First-principles data

* Ca3 Zn1 (P4/mmm, tetragonal): SevenNet-l3i5 (machine-learned potential) energy of formation -0.1 eV per atom
* ScAlTe2 (P-6m2), 2 + 2 superlattice: DFT (LDA) (remark: doubtful: it includes the strain energy of another functional's geometry) energy of formation -0.7 eV per atom
* As1 Cs1 Na1 P1 Zn2 (Pm, monoclinic), superlattice, 2/2 stacking: DFT-PBEsol energy of formation -0.4 eV per atom
* Cu2PdAuSn2 (I4mm), 1 + 1 superlattice: optB88-vdW computed band gap 0.0 eV
* Ca1 In2 Mg4 O2 Sr1 (P4/mmm, tetragonal), superlattice, 2/2 stacking: MACE-MPA-0 (machine-learned potential) energy of formation -1.1 eV per atom
* Ga3 Pd2 (P-3m1, trigonal): PET-OMat-S (machine-learned potential) volume 17 Å³ per atom
* Ca6Mg2CN (P4/mmm), 2 + 2 superlattice: TASK computed band gap 0.0 eV
* Al2 Ir1 Lu1 (Cmcm, orthorhombic): DFT-r2SCAN density 9.597 g/cm³, mean distance to the nearest neighbour 2.600 Å, lattice constant a 4.141 Å, lattice constant b 9.915 Å, lattice constant c 7.098 Å, mean distance from Ir to its 9 nearest neighbours 2.680 Å
* C2 Ga1 In1 V4 (P-3m1, trigonal), superlattice, 2/2 stacking: DFT-r2SCAN density 6.826 g/cm³, mean distance to the nearest neighbour 2.216 Å, lattice constant a 2.969 Å, lattice constant c 26.28 Å, mean distance from Ga to its 12 nearest neighbours 2.830 Å, mean distance from In to its 12 nearest neighbours 2.938 Å
* HfTiS4 (P-3m1), 1 + 1 superlattice: M06-SX computed band gap 1.4 eV
* Co4 Cu1 Rh1 Ti2 (P4/mmm, tetragonal), superlattice, 2/2 stacking: TM (remark: doubtful: it includes the strain energy of another functional's geometry) energy of formation -0.3 eV per atom
* Cu1 Nb1 Ni1 (Pma2, orthorhombic), superlattice, 2/2 stacking: DFT (LDA) density of states within about 0.4 eV of the Fermi level 1.308 states/eV per atom
* Fe1 Mn5 (Cmmm, orthorhombic): PBEsol+DMFT largest lasting moment of a d shell in the paramagnet 0.742 μB, largest instantaneous moment of a d shell 2.178 μB, mass enhancement of the quasiparticles 1.895
* As1 Ca2 P1 Pb2 (P4mm, tetragonal): DFT-HSE06 volume 28 Å³ per atom
* Hf1 N2 Sc1 (P4/mmm, tetragonal): r2SCAN+rVV10 density of states within about 0.4 eV of the Fermi level 0.208 states/eV per atom
* Ag1 Ba1 Ga1 Li1 (P2/m, monoclinic), superlattice, 1/1 stacking: mBEEF density of states within about 0.4 eV of the Fermi level 0.570 states/eV per atom